(2×1)-reconstructed Si0.5Ge0.5(100) surface with each dimer atom terminated by one fluorine atom, etch step (*Ge)(*Si)GeF2 + F2(g) → (*Si)GeF3 + *GeF (F2 breaking the Ge-Ge back bond; once the site has reacted with 1 F2), Ge centre, initial d(Ge–F) = 1.72, 1.78 Å, d(Ge–Si) = 2.40 Å, d(Ge–Ge) = 2.43 Å, breaking the bond initially 2.43 Å long, 1.22 nm² cell by r²SCAN+rVV10 (remark: one random arrangement of the alloy) => change in outward dipole moment per cell after the reaction step and removal of any gaseous product, relative to the surface before the step -0.11 e Å
gas-phase abstraction reaction of In(CH3)3 with NH2 to give In(CH2)(CH3)2 and NH3 by transition-state theory with Eckart tunneling on PW6B95-D3(BJ)//ωB97X-D3(BJ) => common logarithm of the high-pressure limiting rate coefficient in cm³ molecule⁻¹ s⁻¹ at 100 °C -16.4, common logarithm of the high-pressure limiting rate coefficient in cm³ molecule⁻¹ s⁻¹ at 200 °C -15.9, common logarithm of the high-pressure limiting rate coefficient in cm³ molecule⁻¹ s⁻¹ at 300 °C -15.5, common logarithm of the high-pressure limiting rate coefficient in cm³ molecule⁻¹ s⁻¹ at 400 °C -15.2
amorphous InZnO_x (In/Zn = 5/1), In atom (bonded to 4 O; 3.63 Å from the defect) at an O vacancy holding one H (charge +1; as H on metal; the missing O was bonded to 3 In; nearest metals In at 2.0 Å, In at 2.0 Å, In at 2.2 Å, Zn at 3.3 Å and In at 3.6 Å) by LAK on r²SCAN geometries (remark: such values missed their lab check, which had only other elements; a learned potential made the glass) => C_Q(¹¹⁵In) 270 MHz
Si(100)-(2×1), with one NH2 and one H on each dimer, and every NH2 on the same side of the row, band of the symmetric Si-C stretch of CH3 bonded to Si (one mode per cell) at the reacting site after the step N-H* + SiMe3(NMe2) → N-SiMe3* + HNMe2, 1.2 nm² cell by DFT (PBEsol) (remark: the product may have lower forms) => average length of the stretching bonds 1.877 Å
amorphous multicomponent oxide with In, Ga and Zn cations in a mole ratio of 1:4:1, O atom (bonded to 2 In and 2 Ga at 1.97 to 2.17 Å), undefected host, quenched structure no. 4 by HSE06 on r²SCAN geometries (remark: such values missed their lab check; a learned potential made the glass; the sign means little, as η is near 1) => ¹⁷O C_Q -1.72 MHz
Cu(111) (clean surface), Sn atom (in C6H18N3Sn; bonded to 3 N, and to 3 Cu of the surface) of reacted Sn(NMe2)4 (split into C6H18N3Sn (on Cu) and C2H6N (on Cu)), at a coverage of 0.67/nm² by r²SCAN ΔSCF on r²SCAN+rVV10 geometries (remark: not checked against measurements; other products may be lower) => core-level Sn 3d5/2 binding-energy shift (relative to Sn bonded to 4 N in gaseous Sn(NMe2)4, after adding the adsorbate-free surface's work function) -1.20 eV, initial-state part of the Sn 3d5/2 shift (relative to Sn bonded to 4 N in gaseous Sn(NMe2)4, after adding the adsorbate-free surface's work function) 1.15 eV, final-state (screening) part of the Sn 3d5/2 shift (relative to Sn bonded to 4 N in gaseous Sn(NMe2)4, after adding the adsorbate-free surface's work function) -2.35 eV
Pt(CH3)2(CO)2/PtSi(011) (b < a < c setting, Si-terminated) with 5.7 Cl/nm² preadsorbed, slab area 1.58 × 10⁻¹⁴ cm² per cell by r²SCAN+rVV10//rev-vdW-DF2 (remark: the same calculation in rev-vdW-DF2 missed its lab check on clean surfaces; the surface itself rearranges) => adsorption energy E_ads (negative = bound) -0.46 eV
amorphous GaZnO_x (Ga/Zn = 1/5), O atom (bonded to 1 Ga and 3 Zn; 2.54 Å from the defect) at an O vacancy (charge +2; the missing O was bonded to 1 Ga and 2 Zn; nearest metals Ga at 1.8 Å, Zn at 2.1 Å, Zn at 2.5 Å, Zn at 3.2 Å and Zn at 3.6 Å) by DFT (r2SCAN) (remark: such values missed their lab check; a learned potential made the glass) => ¹⁷O C_Q 2.91 MHz, EFG asymmetry parameter η 0.76
unsupported (011) nanosheet comprising 8 cationic layers of m-Hf0.5Zr0.5O2 (P21/c), cations ordered in alternating Hf and Zr planes, 1 HF per surface, in-plane cell area 38 Å² by r²SCAN+rVV10 (remark: not checked against measurements; sensitive to the arrangement of H) => magnitude of the vacuum potential step across the slab 0.06 eV, ionization energy shift with respect to the bare film (referenced to the bulk band edge, average of both faces) 1.29 eV
reaction Rh(CH2CHCHCH2)(Cp)* → Rh(CH2CHCHCH2)* + (Cp)* on Rh(111) precovered with 10.2 O per nm², slab area 1.57 × 10⁻¹⁴ cm² per cell by rev-vdW-DF2 (remark: this method missed its lab check on clean surfaces' barriers; the saddle has no imaginary mode on a rigid slab) => transition-state energy relative to the gas-phase reactant -1.40 eV, coverage-induced shift of the transition-state energy from its clean-surface value, both relative to the gas phase 1.44 eV
sapphire (Al2O3), C_O-V_O associate, total magnetic moment 1 μB for q = +3 and 0 μB for q = +2 by HISS (remark: it has rearranged away from the named sites; one charge is never the lowest (negative U)) => mass-weighted atomic displacement between the relaxed +3 and +2 charge states 1.70 amu^½ Å, largest single-atom relaxation between charge states +3 and +2 0.20 Å
amorphous multicomponent oxide with In, Ga and Zn cations in a mole ratio of 2:1:3, O atom (neighbours Zn at 2.05 Å (which has 4 O), Zn at 2.06 Å (4 O), In at 2.14 Å (6 O), In at 2.16 Å (6 O)), quenched structure 4, no defects, broadening of 1 eV, energy axis shifted so the ZnO peak matches experiment by LAK with a full core hole on r²SCAN geometries (remark: not checked against measurements; a learned potential made the glass) => O K-edge XANES peak height (absolute cross section, peak 1 of 3) 1.01 Mb, O K-edge absorption cross section at the 2nd of 3 peaks 0.88 Mb, maximum cross-section of the 3rd of 3 peaks in the O K-edge absorption spectrum 0.47 Mb
hydroxylated β-Ga2O3(010) surface with 5.8 terminal and 5.8 bridging OH groups per nm², surface Ga atom (bonded to 5 O, and to O of the adsorbate; 1.8 Å below the adsorbate-free surface's top heavy atom) beside reacted acetylacetone (enol) (split into C5H7O2 (on Ga) and H (on O)), at a coverage of 0.73/nm² by HSE06 ΔSCF on r²SCAN+rVV10 geometries (remark: its lab check passed, but had no case like this; other products may be lower) => ΔBE(Ga 2p3/2) vs. the substrate peak -0.13 eV
loss of SiI2 from cyclo[C(CH2CH3)(SiI2)CHCHCHCH](a) to give EtCp(a) + SiI2(a) on CoSi2 (Co/Si-terminated (110) surface) by RPBE//rev-vdW-DF2 (remark: not checked against measurements; an adsorbate has partly split) => ΔE_rxn (species adsorbed separately) -0.34 eV
amorphous SiO2 with 4.1 OH/nm², loss peak (mostly the O-H stretch of weakly hydrogen-bonded OH bonded to Si) in the infrared difference spectrum (after less before, reacting groups only, field normal to the surface, 20 cm-1 line width) of the step O-H* + O-Ru(EtCp)* → (O)2Ru* + EtCpH (earlier: Ru(EtCp)(dmpd) binds at O-H and loses dmpd as Hdmpd; dmpd = 2,4-dimethylpentadienyl), computational cell 1.5 nm² in area by r²SCAN+rVV10 (remark: not checked against measurements; one small patch, and a learned potential made the glass; the product may have lower forms) => IR intensity loss per cell (equivalent single line of the same peak height) 1.1 km/mol
bond scission in SiH3N(CH3)2* to give N(CH3)2* and SiH3* on Si-terminated Mo3Si(110) with a pre-existing O adlayer of 16.3 atoms per nm², slab area 1.35 × 10⁻¹⁴ cm² per cell by rev-vdW-DF2 (remark: the barrier may be too high, as the path starts above the reactants' lowest state; the surface itself rearranges; counts from the reactant's rearranged layer; the top may be too high, as its layer is in a higher form than the reactant's; the search may have missed a lower arrangement of the layer; may include a further rebuilding of the surface) => breaking N-Si bond distance at the TS 2.43 Å, abs(ν_imag) at the TS, rigid slab 100 cm⁻¹, net atomic Bader charges summed over the adsorbate in the transition state -0.19 e, ΔZPE‡ (forward) -0.05 eV